Q: What does r2SCAN give for TcBe4C3 in R-3m?
A: The ΔH_f is -0.04 eV atom⁻¹.

Task: estimate the r2SCAN result for BiPtS in P2₁3.
Answer: flat-surface solar absorptance 51 % and daylight transmittance at a film thickness of 200 nm 0.0 %

Task: estimate the HSE06 result for Tl₂ZrTeO₆ in Fm3̄m.
Answer: theoretical band gap 1.77 eV

Task: estimate the PET-OMat, Reuss's bound at 300 K (on a structure that the potential relaxed and DFT didn't) result for LiZn₃ in Cmcm.
Answer: Reuss bulk modulus at 300 K from a machine-learning interatomic potential 48 GPa

Task: estimate the isotropic Eliashberg theory in PBEsol result for KHg2 in Imma.
Answer: T_c (isotropic Migdal–Eliashberg) 1.7 K
As measured, KHg2 (Imma) has a superconducting temperature of 1.2 K.

Task: estimate the r2SCAN result for K₂MoO₄ in C2/m.
Answer: optical permittivity ε_opt 2.60, min. optical phonon freq. 45 cm-1, maximum zone-center phonon frequency with LO-TO splitting 912 cm-1 and in-phase vibration frequency of K and its periodic replicas 131 cm-1

Q: What does r2SCAN give for LaIr₂B₂C in I4/mmm?
A: The ħω_p (r²SCAN) is 4.78 eV, the r2SCAN resistivity of a square wire of width 8 nm at 300 K is 27.8 micro-ohm cm, the Ziman resistivity ρ_e-ph at T = 77 K (r²SCAN) is 2.35 micro-ohm cm, the temperature coefficient of resistivity (TCR) due to electron-phonon scattering at 300 K, calculated with r2SCAN is 0.397 % per K, the r2SCAN Drude scattering time τ at 300 K is 13.0 fs and the ratio of the largest to the smallest principal resistivity calculated with r2SCAN is 1.77.

Task: estimate the PBEsol result for TaSiAs in P4/nmm.
Answer: phonon-limited electrical resistivity at 300 K in the lowest-resistivity direction 34.32 micro-ohm cm, ρ_max/ρ_min over crystal directions 1.16, resistivity due to phonon scattering at 77 K, calculated with Ziman's formula 5.21 micro-ohm cm, temperature coefficient of the phonon-limited resistivity at 300 K 0.38 % per K, electron mean free time in the Drude model at 300 K 17.6 fs and plasma frequency (PBEsol) 2.71 eV